DFT results

Calculations on a Cu2La2O5(010) slab (No. 55) (thickness t = 20.8 Å) with hybrid DFT (HSE06) yield a density of electronic states g(E) within roughly 0.2 eV on either side of the Fermi level of 0.197 states/eV per atom.
With r2SCAN-L, we obtain for the (101) surface of PdNi2Al3 (P4/mmm) (13.8 Å film) a density of electronic states g(E) within roughly 0.2 eV on either side of the Fermi level of 0.461 states/eV per atom.